Simulation summary

Calculations on a vacancy–sulfur defect pair (V<sub>Si</sub>–S<sub>O</sub>) in alpha-quartz silicon(IV) oxide (charge 0, atom: O with 2 Si at 1.63 to 1.78 Å, 1.7 Å from the defect) with r²SCAN ΔSCF (remark: such values missed their lab check) yield an O 1s core-level shift (CLS) referenced to the ideal bulk crystal of -1.32 eV, an initial-state contribution to the O 1s core-level shift relative to the perfect crystal of -0.81 eV and a screening contribution to the O 1s binding-energy shift with respect to the pristine crystal of -0.51 eV.

Calculations on Sn on Ga's site next to a vacancy of Zn in InGaZnO4 (P2/m) (Ga and Zn ordered in rows, charge -1, atom: O with 2 Ga at 1.83 to 1.84 Å and 1 Zn at 2.12 Å, 2.1 Å from the defect) with PBEsol ΔSCF on r²SCAN geometries (remark: such values missed their lab check) yield an O 1s binding energy shift with respect to the corresponding site in the pristine bulk of -1.08 eV and an O 1s BE shift referenced to the mean over O sites in the pristine host of -0.82 eV.

Calculations on an O atom (bonded to 2 Si at 1.63 to 1.65 Å with an angle of 132°; 3.3 Å from the defect's centre; 1.8 Å into the amorphous SiO2 from the interface) at an O vacancy (charge 0; 0.3 Å into the Si0.75Ge0.25 from the interface) in a stack of SiO2 on Si0.75Ge0.25(001) strained to Si with PBEsol ΔSCF on HSE06 geometries (remark: atoms' shifts narrowly missed their lab check; one small model of the interface; the alloy is an ordered stand-in) yield a ΔE<sub>B</sub>(O 1s) referenced to the average line position inside the a-SiO<sub>2</sub> layer without the defect of -0.77 eV, an O 1s initial-state shift with respect to the average binding energy in the interior of the amorphous SiO<sub>2</sub> without the defect of 0.08 eV and a core-hole relaxation contribution to the O 1s chemical shift vs. the defect-free a-SiO<sub>2</sub> interior average of -0.85 eV.

With LAK ΔSCF on r²SCAN geometries, we obtain for an O atom (neighbours Ga at 1.87 Å (which has 4 O), In at 2.15 Å (5 O), In at 2.18 Å (6 O); 2.6 Å from the defect) at an O vacancy (charge +2; the missing O was bonded to 1 In and 2 Ga; nearest metals Ga at 2.2 Å, In at 2.3 Å, Ga at 2.4 Å, Ga at 3.4 Å and Zn at 3.5 Å) in In-Ga-Zn oxide (amorphous, 2:3:1 metal atomic ratio) (remark: not checked against measurements; a learned potential made the glass; without the cell's charged background, about 0.2 eV higher per unit of positive charge) an oxygen 1s core-level binding energy minus its mean value in the film without defects of 0.05 eV.

Calculations on an O atom (neighbours Ga at 1.90 Å (which has 4 O), In at 2.12 Å (5 O), In at 2.29 Å (6 O), In at 2.32 Å (5 O)) in amorphous In-Ga-Zn oxide (In:Ga:Zn = 2:1:1) (defect-free, quenched sample 5) with LAK ΔSCF on r²SCAN geometries (remark: not checked against measurements; a learned potential made the glass) yield an oxygen 1s core-level binding energy minus its mean value in the film without defects of 0.36 eV.

Calculations on an O atom (neighbours Ga at 1.90 Å (which has 4 O), Ga at 1.93 Å (5 O), Zn at 2.05 Å (6 O), Zn at 2.12 Å (4 O)) in amorphous gallium zinc oxide with an atomic Ga:Zn ratio of 2:1 (defect-free, quenched sample 1) with r²SCAN ΔSCF (remark: not checked against measurements; a learned potential made the glass) yield an oxygen 1s core-level binding energy minus its mean value in the film without defects of -0.24 eV.

With PBEsol ΔSCF on r²SCAN+rVV10 geometries, we obtain for an O atom (bonded to C, and to Hf of the surface; one of 2 alike) of intact adsorbed tricarbonyl(2,3-dimethylbutadiene)ruthenium on hydroxylated monoclinic HfO2(-111), with 2.3 terminal OH and 2.3 bridging OH per nm² (coverage 0.76 per nm²) (remark: not checked against measurements) a core-level O 1s binding-energy shift (relative to O bonded to C in gaseous Ru(dmbd)(CO)3) of -0.06 eV.

With RPBE ΔSCF on r²SCAN+rVV10 geometries, we obtain for an O atom (in CH3O2S; bonded to S, and to Ru of the surface; one of 2 alike) of reacted MeSO3H (split into CH3O2S (on Ru) and OH (on Ru)) on bare Ru(0001) surface (coverage 0.99 per nm²) (remark: not checked against measurements; other products may be lower) a core-level O 1s binding-energy shift (relative to O bonded to S in gaseous MeSO3H, after adding the adsorbate-free surface's work function) of -2.59 eV.

With HSE06 ΔSCF on r²SCAN geometries, we obtain for an O atom (neighbours Ga at 1.82 Å (which has 4 O), In at 2.10 Å (6 O), In at 2.21 Å (6 O); 2.4 Å from the defect) at interstitial H (charge -1; as H on metal; nearest metals In at 1.8 Å, In at 2.0 Å, Ga at 2.4 Å, In at 2.9 Å and In at 3.5 Å) in amorphous indium gallium oxide with an atomic In:Ga ratio of 3:1 (remark: not checked against measurements; a learned potential made the glass; usually not the lowest form at this charge; includes a lasting rearrangement of the glass; without the cell's charged background, about 0.2 eV higher per unit of positive charge) an oxygen 1s core-level binding energy minus its mean value in the film without defects of -0.02 eV.

With PBEsol ΔSCF on r²SCAN+rVV10 geometries, we obtain for an O atom (in CH3O2S; bonded to S, and to 2 Co of the surface) of reacted MeSO3H (split into CH3O2S (on Co) and OH (on Co)) on bare Co(0001) surface (coverage 1.19 per nm²) (remark: not checked against measurements; other products may be lower) a core-level O 1s binding-energy shift (relative to O bonded to S in gaseous MeSO3H, after adding the adsorbate-free surface's work function) of -2.29 eV.

Calculations on an O atom (neighbours Ga at 1.85 Å (which has 5 O), In at 2.10 Å (5 O), In at 2.15 Å (6 O), Zn at 2.38 Å (5 O)) in In-Ga-Zn oxide (amorphous, 1:1:2 metal atomic ratio) (defect-free, quenched sample 5) with LAK ΔSCF on r²SCAN geometries (remark: not checked against measurements; a learned potential made the glass) yield an oxygen 1s core-level binding energy minus its mean value in the film without defects of -0.15 eV.

Calculations on an O atom (neighbours Ga at 1.81 Å (which has 4 O), Ga at 2.03 Å (6 O), In at 2.20 Å (5 O)) in amorphous indium gallium oxide with an atomic In:Ga ratio of 1:5 (defect-free, quenched sample 1) with LAK ΔSCF on r²SCAN geometries (remark: not checked against measurements; a learned potential made the glass) yield an oxygen 1s core-level binding energy minus its mean value in the film without defects of -0.19 eV.

Calculations on an O atom (bonded to 2 Si at 1.62 to 1.63 Å with an angle of 139°; 3.3 Å from the defect's centre; 1.6 Å into the amorphous SiO2 from the interface) at a Si dangling bond (backed by three Si, a centre of the Pb family) (charge 0; spin moment 1 μB; 1.3 Å into the Si from the interface) in a stack of SiO<sub>2</sub>/Si(001) (model 2) with r²SCAN ΔSCF on HSE06 geometries (remark: atoms' shifts narrowly missed their lab check; one small model of the interface; the mean of any spin-split line) yield a ΔE<sub>B</sub>(O 1s) referenced to the average line position inside the a-SiO<sub>2</sub> layer without the defect of -0.66 eV.

With r²SCAN ΔSCF on r²SCAN+rVV10 geometries, we obtain for an O atom (bonded to H, and to 2 Ir of the surface) of intact adsorbed OH on bare Ir(111) surface (coverage 0.98 per nm²) (remark: not checked against measurements) an O 1s binding energy shift relative to O bonded to 2 H in gas-phase H<sub>2</sub>O, with the work function of the adsorbate-free surface added of -3.67 eV, an initial-state O 1s CLS vs O bonded to 2 H in H<sub>2</sub>O(g), after adding Φ of the adsorbate-free surface of 2.03 eV and a screening contribution to the O 1s binding energy shift with respect to O bound to 2 H in gaseous H<sub>2</sub>O, with the work function of the adsorbate-free surface added of -5.70 eV.

With r²SCAN ΔSCF, we obtain for osmium on the tin site in rutile tin(IV) oxide (P4<sub>2</sub>/mnm) (charge +2, atom: O with 1 Os at 1.87 Å and 2 Sn at 2.25 Å, 1.9 Å from the defect) (remark: such values missed their lab check; less sure, as charge may have moved towards the hole) an O 1s core-level shift (CLS) referenced to the ideal bulk crystal of 1.29 eV and a screening contribution to the O 1s binding-energy shift with respect to the pristine crystal of -0.86 eV.

With HSE06 ΔSCF, we obtain for an O atom (bonded to 2 Si at 1.62 to 1.63 Å with an angle of 152°; 5.0 Å into the amorphous SiO2 from the interface) in a stack of amorphous SiO2 on rutile SnO2(101) (remark: atoms' shifts narrowly missed their lab check; one small model of the interface; includes this model's interface dipole) a core-level O 1s binding-energy shift (relative to the mean line inside the rutile SnO2) of 1.19 eV.

Calculations on an O atom (bonded to 2 H, and to Mo of the surface) of intact adsorbed H2O on bare Mo(110) surface (coverage 0.89 per nm²) with PBEsol ΔSCF on r²SCAN+rVV10 geometries (remark: not checked against measurements; at best metastable, as a reacted form is lower) yield an O 1s binding energy shift relative to O bonded to 2 H in gas-phase H<sub>2</sub>O, with the work function of the adsorbate-free surface added of -1.61 eV.

With r²SCAN ΔSCF, we obtain for an O atom (neighbours Zn at 1.89 Å (which has 4 O), In at 2.05 Å (6 O), In at 2.12 Å (6 O)) in amorphous In-Ga-Zn oxide (In:Ga:Zn = 2:2:1) (defect-free, quenched sample 3) (remark: not checked against measurements; a learned potential made the glass) an oxygen 1s core-level binding energy minus its mean value in the film without defects of -0.83 eV.

With HSE06 ΔSCF, we obtain for an O atom (bonded to 1 Si at 1.63 Å, 1 Zn at 1.91 Å and 1 In at 2.18 Å; 0.9 Å into the amorphous InGaZnO4 from the interface) in a stack of a-SiO<sub>2</sub> on a-InGaZnO<sub>4</sub> (model 2) (remark: atoms' shifts narrowly missed their lab check; one small model of the interface) an O 1s core-level shift with respect to the mean binding energy in the a-InGaZnO<sub>4</sub> interior of 1.20 eV.

With r²SCAN ΔSCF, we obtain for an O atom (neighbours Ga at 1.78 Å (which has 4 O), Ga at 1.81 Å (4 O); 3.04 Å from the defect) at an O vacancy holding one H (charge -1; as H on metal; the missing O was bonded to 3 Ga; nearest metals Ga at 1.1 Å, Ga at 1.6 Å, Ga at 2.5 Å, Ga at 3.1 Å and Ga at 3.4 Å) in amorphous Ga<sub>2</sub>O<sub>3</sub> (a-Ga<sub>2</sub>O<sub>3</sub>) (remark: not checked against measurements; a learned potential made the glass; metals trap two of the electrons, and in HSE06 such forms are almost never as stable as charge +1; without the cell's charged background, about 0.2 eV higher per unit of positive charge) an oxygen 1s core-level binding energy minus its mean value in the film without defects of -0.88 eV.

With r²SCAN ΔSCF, we obtain for the O atom (of those within 4 Å) whose 1s level changes most at an O vacancy holding two H (charge 0) in In-Ga-Zn oxide (amorphous, 1:1:4 metal atomic ratio) (remark: not checked against measurements; a learned potential made the glass; some sites include a lasting rearrangement of the glass) an O 1s core-level shift (CLS) averaged over 4 sites and referenced to the mean O binding energy in the defect-free film of -0.02 eV, an O 1s binding energy minus its mean over O atoms in the defect-free film, lowest of 4 sites of -0.41 eV, an O 1s core-level binding energy shift relative to the O average in the defect-free film (maximum over 4 sites) of 0.45 eV and a 1-sigma scatter of the oxygen 1s core-electron binding energy shift (ΔCEBE) across 4 sites of 0.36 eV.

With r²SCAN ΔSCF, we obtain for an O atom (of a hydroxyl; neighbours Ga at 1.85 Å (which has 4 O), In at 2.13 Å (5 O); H at 0.999 Å; 1.0 Å from the defect) at interstitial H (charge -1; as a hydroxyl; nearest metals Ga at 2.5 Å, Ga at 2.6 Å, Ga at 2.6 Å, In at 2.7 Å and Ga at 3.4 Å) in amorphous In-Ga-Zn oxide (In:Ga:Zn = 1:2:1) (remark: a learned potential made the glass; metals trap two of the electrons, and in HSE06 such forms are almost never as stable as charge +1; includes a lasting rearrangement of the glass; without the cell's charged background, about 0.2 eV higher per unit of positive charge) an oxygen 1s core-level binding energy minus its mean value in the film without defects of 1.06 eV.

With PBEsol ΔSCF on HSE06 geometries, we obtain for an O atom (bonded to 1 Zn at 1.89 Å and 2 In at 2.02 to 2.03 Å; 7.1 Å into the amorphous In3GaZn2O8 from the interface) in a stack of bilayer of a-Al<sub>2</sub>O<sub>3</sub> on top of a-In<sub>3</sub>GaZn<sub>2</sub>O<sub>8</sub> (remark: atoms' shifts narrowly missed their lab check; one small model of the interface) an O 1s core-level shift with respect to the mean binding energy in the a-In<sub>3</sub>GaZn<sub>2</sub>O<sub>8</sub> interior of -0.97 eV, an O 1s binding energy shift without final-state screening, measured from the average line inside the amorphous In<sub>3</sub>GaZn<sub>2</sub>O<sub>8</sub> of -1.11 eV and an electronic relaxation contribution to the O 1s BE shift from the average over interior oxygen atoms of the amorphous In<sub>3</sub>GaZn<sub>2</sub>O<sub>8</sub> of 0.14 eV.

Calculations on an added O atom (bonded to 1 Al at 1.83 Å and 4 Ti at 2.03 to 2.06 Å; 4.1 Å into the electrode from the electrode's outer plane) at interstitial O (4.1 Å into the electrode from the electrode's outer plane) in a stack of (001)-oriented monoclinic HfO<sub>2</sub> between (001)-oriented Ti<sub>3</sub>AlC electrodes with LAK ΔSCF on r²SCAN geometries (remark: atoms' shifts narrowly missed their lab check; one small model of the interface; the stack's own moments are left out; the shift's zero is unsure by a few tenths of an eV; includes this model's interface dipole) yield an O 1s core-level shift relative to the mean binding energy 3 to 5.5 Å from the metal in defect-free monoclinic HfO<sub>2</sub>(001) of -0.23 eV.